Simulation summary

When a complex of substitutional molybdenum on the indium site and substitutional aluminum on the indium site in bixbyite diindium trioxide (charge +1, spin 1, on the In site with 6 O at a mean 2.18 Å and the In site with 6 O at a mean 2.19 Å, about C1 symmetry, nucleus: In with 6 O at 2.13 to 2.26 Å, 3.39 Å from the atom with the most spin) is calculated with r²SCAN on HSE06 geometries (remark: rough, as it's sensitive to the k-mesh; the isotropic part lacks core polarization), the ¹¹⁵In isotropic hyperfine constant is 138 MHz and the ¹¹⁵In dipolar hyperfine coupling T (A∥ = A_iso + 2T) is 2.19 MHz.

When Mg on In's site next to a vacancy of P in zinc-blende InP (F-43m) (charge +1, spin 1/2, about C3v symmetry, nucleus: In with 4 P at 2.55 to 2.59 Å, 4.03 Å from the atom with the most spin, mean of 3 alike) is calculated with r²SCAN on HSE06 geometries (remark: this charge is never the stable one; the isotropic part lacks core polarization; in a test radical the isotropic part was over 25% off the all-electron value), the ¹¹⁵In isotropic hyperfine constant is 26.7 MHz and the ¹¹⁵In dipolar hyperfine coupling T (A∥ = A_iso + 2T) is 2.98 MHz.